DFT results

## tetragonal ZrMn2B2 (space group I4/mmm, tetragonal), (100) surface, 8.4-Å-thick slab
DFT (PBEsol) results
density of states within about 0.2 eV of the Fermi energy: 0.697 states/eV per atom
degree of spin polarisation around EF: 16.48 %
largest local spin magnetic moment μ_spin: 2.502 μB

## monoclinic HfZr2TiTe8 (space group P2/m, monoclinic)
rVV10 results
remark: without LO-TO splitting
top zone-centre optical mode: 213 1/cm

## orthorhombic manganese tetraboride (space group Pnnm, orthorhombic)
TPSS results
net spin moment: 0.1 μ_B/atom

## hexagonal SrAu3Zn2 (space group P6/mmm, hexagonal)
HSE06 hybrid DFT results
K0: 82 GPa

## orthorhombic CoVO4 (space group Cmcm, orthorhombic), (110) surface, 13.5-Å-thick slab
SevenNet-0 (machine-learned potential) results
surface formation energy: 1.1 J m⁻²

## orthorhombic RbNa2Bi (space group Pmmn, orthorhombic)
HSE06 hybrid DFT results
remark: doubtful: two programs disagree under PBEsol
cell length c: 7.731 Å

## cubic TiPdZn2 (space group F-43m, cubic), neutral titanium-site vacancy (V_Ti), 32-atom simulation cell, with respect to the elemental phases
PET-MAD-S 1.6 (machine-learned potential) results
ΔEf: 0.8 eV

## monoclinic Bi5SbS2Te7 (space group Cm, monoclinic)
vdW-DF2 results
theoretical minimum direct energy gap: 0.599 eV